Calculated properties

Formula; Symmetry; Case; Functional; Remark; Result
Ta; Im-3m; unsupported nanowire of diameter 0.79 nm with its axis along [100], made, 9-atom repeat unit; r2SCAN; "magnetic here, unlike the bulk, perhaps spuriously; functionals differ widely on its moments; its moments gain little, and may vanish with more k-points"; "largest atomic magnetic moment 0.17 μB; lowest atomic magnetic moment (negative if opposed to the largest) -0.01 μB; net sum of the atomic magnetic moments (per 9-atom cell) 0.49 μB"
AlRu; Pm-3m; unsupported (110) film with a thickness of 1.48 nm, made, number of atomic layers N = 7; r2SCAN; "magnetic here, unlike the bulk, perhaps spuriously; functionals differ widely on its moments"; "largest atomic magnetic moment 0.27 μB; lowest atomic magnetic moment (negative if opposed to the largest) -0.07 μB; net sum of the atomic magnetic moments (per 14-atom cell) 0.47 μB"
CoAl; Pm-3m; free-standing 0.71 nm thick (100) film, 5 atomic layers, both faces Al-terminated; r2SCAN on rescaled PBEsol geometries; -; "largest atomic magnetic moment 0.71 μB; lowest atomic magnetic moment (negative if opposed to the largest) -0.01 μB; net sum of the atomic magnetic moments (per 5-atom cell) 1.41 μB"
Si2Ti; Fddd; unsupported nanowire of diameter 0.58 nm with its axis along [100], made, a shortest and c longest, Ti3Si6 per period, 9 atoms in total; r2SCAN; "partly reconstructed from the ideal cut; magnetic here, unlike the bulk, perhaps spuriously; a lower magnetic state may have been missed"; "largest atomic magnetic moment 0.84 μB; lowest atomic magnetic moment (negative if opposed to the largest) -0.03 μB; net sum of the atomic magnetic moments (per 9-atom cell) 1.51 μB"
CW; P-6m2; unsupported (10-10) film with a thickness of 0.51 nm, made, asymmetric slab of 4 atomic layers, C-terminated top surface; RPBE on rescaled r2SCAN geometries; functionals differ widely on its moments; "largest atomic magnetic moment 0.09 μB; lowest atomic magnetic moment (negative if opposed to the largest) -0.01 μB; net sum of the atomic magnetic moments (per 4-atom cell) 0.14 μB"
Co; P63/mmc; free-standing 0.43 nm thick (10-10) film, 4 atomic layers, both faces Co-terminated and cut 0.71 Å above the next layer; r2SCAN on rescaled PBEsol geometries; -; "largest atomic magnetic moment 1.99 μB; lowest atomic magnetic moment (negative if opposed to the largest) 1.86 μB; net sum of the atomic magnetic moments (per 4-atom cell) 7.70 μB"
Nb; Im-3m; unsupported (100) film with a thickness of 0.66 nm, made, number of atomic layers N = 4; PBEsol on rescaled r2SCAN geometries; functionals differ widely on its moments; "largest atomic magnetic moment 0.20 μB; lowest atomic magnetic moment (negative if opposed to the largest) 0.01 μB; net sum of the atomic magnetic moments (per 4-atom cell) 0.42 μB"
Mo3Si; Pm-3n; unsupported (100) film with a thickness of 0.43 nm, made, 3 atomic planes, Mo/Si termination top and bottom; PBEsol on rescaled r2SCAN geometries; -; "largest atomic magnetic moment 0.14 μB; lowest atomic magnetic moment (negative if opposed to the largest) 0.00 μB; net sum of the atomic magnetic moments (per 7-atom cell) 0.56 μB"
CoSi; P213; unsupported (100) film with a thickness of 1.1 nm, made, 20 atomic layers thick, Co/Si termination on both sides, each cut 0.87 Å above the adjacent Co/Si layer, ordered H adsorption on the top side at a coverage of 5.2 atoms/nm²; RPBE on rescaled r2SCAN geometries; functionals differ widely on its moments; "largest atomic magnetic moment 0.79 μB; lowest atomic magnetic moment (negative if opposed to the largest) -0.04 μB; net sum of the atomic magnetic moments (per 21-atom cell) 1.44 μB"
Ir; Fm-3m; free-standing 0.82 nm diameter [110] nanowire, 10 atoms per repeat; RPBE on rescaled r2SCAN geometries; functionals differ widely on its moments; "largest atomic magnetic moment 0.17 μB; lowest atomic magnetic moment (negative if opposed to the largest) 0.03 μB; net sum of the atomic magnetic moments (per 10-atom cell) 0.92 μB"
Rh; Fm-3m; unsupported (111) film with a thickness of 1.76 nm, made, 8 layers of atoms, upper face decorated with ordered oxygen adatoms at an areal density of 8 nm⁻²; r2SCAN; "magnetic here, unlike the bulk, perhaps spuriously; functionals differ widely on its moments"; "largest atomic magnetic moment 0.40 μB; lowest atomic magnetic moment (negative if opposed to the largest) -0.05 μB; net sum of the atomic magnetic moments (per 17-atom cell) 1.03 μB"
NTa; P-6m2; unsupported nanowire of diameter 0.61 nm with its axis along [2-1-10], made, 8 atoms/cell, cell formula Ta4N4; RPBE on rescaled r2SCAN geometries; -; "largest atomic magnetic moment 0.32 μB; lowest atomic magnetic moment (negative if opposed to the largest) -0.32 μB; net sum of the atomic magnetic moments (per 8-atom cell) 0.00 μB"
Pt; Fm-3m; free-standing 0.73 nm diameter [111] nanowire, 19 atoms per repeat; RPBE on rescaled PBEsol geometries; -; "largest atomic magnetic moment 0.58 μB; lowest atomic magnetic moment (negative if opposed to the largest) 0.13 μB; net sum of the atomic magnetic moments (per 19-atom cell) 3.70 μB"
AlRh; Pm-3m; unsupported (100) film with a thickness of 1.94 nm, made, 13-layer slab, Al-terminated on both sides; PBEsol on rescaled r2SCAN geometries; -; "largest atomic magnetic moment 0.12 μB; lowest atomic magnetic moment (negative if opposed to the largest) 0.00 μB; net sum of the atomic magnetic moments (per 13-atom cell) 0.42 μB"
IrSi; Pnma; unsupported nanowire of diameter 0.44 nm with its axis along [100], made, 6 atoms/cell, cell formula Ir3Si3; RPBE on rescaled r2SCAN geometries; partly reconstructed from the ideal cut; "largest atomic magnetic moment 0.22 μB; lowest atomic magnetic moment (negative if opposed to the largest) 0.02 μB; net sum of the atomic magnetic moments (per 6-atom cell) 0.50 μB"
NbAs; I41md; free-standing 0.59 nm thick (001) film, 4 atomic layers, unlike faces with the top one Nb-terminated, with 8.3 F atoms/nm² adsorbed in an ordered layer on the top face; r2SCAN; "magnetic here, unlike the bulk, perhaps spuriously; functionals differ widely on its moments"; "largest atomic magnetic moment 0.64 μB; lowest atomic magnetic moment (negative if opposed to the largest) -0.04 μB; net sum of the atomic magnetic moments (per 5-atom cell) 0.64 μB"
Al3Sc; Pm-3m; unsupported nanowire of diameter 0.46 nm with its axis along [100], made, 4 atoms/cell, cell formula Al3Sc; r2SCAN; magnetic here, unlike the bulk, perhaps spuriously; "largest atomic magnetic moment 0.30 μB; lowest atomic magnetic moment (negative if opposed to the largest) -0.03 μB; net sum of the atomic magnetic moments (per 4-atom cell) 0.40 μB"
Os; P63/mmc; free-standing 0.48 nm diameter [10-10] nanowire, 6 atoms per repeat; r2SCAN; magnetic here, unlike the bulk, perhaps spuriously; "largest atomic magnetic moment 1.07 μB; lowest atomic magnetic moment (negative if opposed to the largest) 0.30 μB; net sum of the atomic magnetic moments (per 6-atom cell) 4.88 μB"
Al3Ti; I4/mmm; unsupported nanowire of diameter 0.65 nm with its axis along [100], made, D022 structure, 8 atoms per repeat, as Al6Ti2; r2SCAN; magnetic here, unlike the bulk, perhaps spuriously; "largest atomic magnetic moment 1.31 μB; lowest atomic magnetic moment (negative if opposed to the largest) -0.04 μB; net sum of the atomic magnetic moments (per 8-atom cell) 1.29 μB"
NaCl; Fm-3m; cleavage on the (111) plane, cut between atomic planes 1.62 Å apart, with Na outermost on one side and Cl on the other; r2SCAN; may depend on the slab's thickness; largest atomic magnetic moment (rigidly separated, far apart) 0.22 μB
WSi2; I4/mmm; free-standing 1.26 nm diameter [110] nanowire, 42 atoms per repeat, as W14Si28; RPBE on rescaled r2SCAN geometries; "functionals differ widely on its moments; its moments gain little, and may vanish with more k-points"; "largest atomic magnetic moment 0.27 μB; lowest atomic magnetic moment (negative if opposed to the largest) -0.01 μB; net sum of the atomic magnetic moments (per 42-atom cell) 0.48 μB"
NTi; Fm-3m; unsupported nanowire of diameter 0.49 nm with its axis along [110], made, 6 atoms/cell, cell formula Ti3N3; RPBE on rescaled r2SCAN geometries; -; "largest atomic magnetic moment 0.49 μB; lowest atomic magnetic moment (negative if opposed to the largest) -0.03 μB; net sum of the atomic magnetic moments (per 6-atom cell) 0.90 μB"
MoP; P-6m2; free-standing 1.13 nm thick (11-20) film, 7 atomic layers; r2SCAN; "magnetic here, unlike the bulk, perhaps spuriously; functionals differ widely on its moments"; "largest atomic magnetic moment 1.39 μB; lowest atomic magnetic moment (negative if opposed to the largest) -0.03 μB; net sum of the atomic magnetic moments (per 14-atom cell) 3.01 μB"